VRuCoPt [Pmmm], neutral Pt on the vanadium site, 32-atom cell / BEEF-vdW / density of states N(E) averaged over approximately E_F ± 0.4 eV: 0.997 states/eV per atom
BeZn4Se3Te2 [Imm2], Li incorporated on the Zn sublattice (site 2 of 4), 1 in 12 / DFT (PBEsol) (remark: doubtful) / net spin magnetization integrated over the cell: 0.130 μB / maximum site-projected spin moment: 0.019 μB
Ca2Fe2P2CN [Imma] / hybrid DFT (HSE06) / formation enthalpy: -0.5 eV atom⁻¹
TaPd [P4/nmm], Ti incorporated on the Pd sublattice, 1 in 16 / DFT (r2SCAN) / substitution energy E_sub: 1.3 eV
In4Se3S [Pm], sheet, 1 layer / N12 (remark: doubtful) / electron affinity (EA): 4.2 eV
Y2In3Al3N8 [P-4], neutral Y-site vacancy (site 2 of 2), 32-atom cell, from the pure elements / LAK (remark: doubtful: it includes the strain energy of another functional's geometry) / formation energy: 8.2 eV
ScRu2Ga2 (1 0 0) surface [P4/mbm], 14.1 Å film / MACE-MPA-0 (machine-learned potential) / E_surf: 1.9 J/m2
HfZr2S3Se3, neutral Zr-site vacancy (site 2 of 2) in a sheet, 27-atom cell / HSEsol (remark: doubtful) / electron affinity (EA): 4.7 eV
Zr3CN2 [P-6m2], F substituting for N (site 1 of 2), 1 in 12 / DFT (PBEsol) / substitution energy E_sub: -0.3 eV
Hf2Ni12Si7 [P-3], Ga incorporated on the Si sublattice (6-fold site), 1 in 14 / DFT (PBEsol) (remark: doubtful: the average over energy may be far from the value at the Fermi level itself, and can even change the other way) / density of states N(E) averaged over approximately E_F ± 0.4 eV: 0.493 states/eV per atom
Pd5Ag4Zn [P4/mmm] / DFT (PBEsol) / frequency of the lowest Γ-point optical mode (negative values denote imaginary frequencies): 46.15 cm⁻¹
Ge4S6SeTe [R3m] / DFT-LDA / density of states N(E) averaged over approximately E_F ± 0.4 eV: 0.312 states/eV per atom
V2CS [R-3m] / DFT-LDA / density of states N(E) averaged over approximately E_F ± 0.2 eV: 0.592 states/eV per atom / average v_F: 3.118 10⁵ m/s
NbMoSe4 [C2/m], 2D sheet, 1 layer / rVV10 / formation enthalpy: -0.6 eV atom⁻¹
LiCuGa2Se4 [I-42m], Te incorporated on the Se sublattice, 12.5% Te / DFT (r2SCAN) / calculated widest band gap in the vicinity of the Fermi level: 0.568 eV / calculated energy separation between the highest filled and lowest empty states: 0.568 eV
Sc6Zn7 [R-3m] / hybrid DFT (HSE06) / density of states N(E) averaged over approximately E_F ± 0.4 eV: 0.710 states/eV per atom
CsNaZnS2 [C2/c] / DFT (PBEsol) / calculated electronic band gap: 2.5 eV
calcium magnesium dioxide, thin (010)-oriented layer, about 9 Å thick, with Cd for the outermost Mg / hybrid DFT (HSE06) / electron affinity (EA): 1.4 eV
MgSnP, thin (10-11)-oriented layer, about 8 Å thick (on the ordered crystal's own axes), with Pb for the outermost Sn / HSEsol / work function φ: 4.1 eV
bismuth indate [R3c], Ti incorporated on the Bi sublattice, 1 in 8 / SOGGA / net spin magnetization integrated over the cell: 0.999 μB / maximum site-projected spin moment: 0.746 μB
Mg7In2 (10-11) surface [P-31m], 8.1 Å film / GAM / E_surf: 1.0 J/m2
Ag2SiSeTe2 (0 1 0) surface [Cmc21], 11.1 Å film / DFT (PBEsol) / calculated minimum direct energy gap: 0.648 eV
TaSnS4 [P21/m] / MVS / density of states N(E) averaged over approximately E_F ± 0.4 eV: 0.249 states/eV per atom
zinc-blende ZnTe, Sc incorporated on the Zn sublattice, 1 in 16 / DFT (PBEsol) (remark: doubtful: the moment doesn't fit the electron count, so bands are partly filled on this k-mesh) / net spin magnetization integrated over the cell: 0.750 μB / maximum site-projected spin moment: 0.413 μB